* Ge6SSeTe4 in P-3m1: vdW-DF2 E_f -0.1 eV/atom
* Pb2Hg3Se2Te3 in C2/m: DFT (PBEsol) E_f -0.2 eV/atom
* NbWMn2 in Fm-3m: r2SCAN meta-GGA E_f 0.1 eV/atom
* TiNi3 in I4/mmm: RPA@r2SCAN E_f -0.4 eV/atom; vs measured: TiNi3 (hexagonal, P63/mmc): formation enthalpy = -33.5 kcal/mol (298 K)
* intermetallic LaFe2Ga in P63/mmc: optPBE-vdW (remark: doubtful) E_f -0.2 eV/atom
* intermetallic Zr6NiBi2 in P-62m: r2SCAN meta-GGA E_f -0.4 eV/atom
* PbCd4S3Te2 in I4/mmm: WC (remark: doubtful: it includes the strain energy of another functional's geometry) E_f -0.4 eV/atom
* silver aluminum titanium oxide AgAlTiO4 in I-4: MACE-MPA-0 (machine-learned potential) E_f -2.5 eV/atom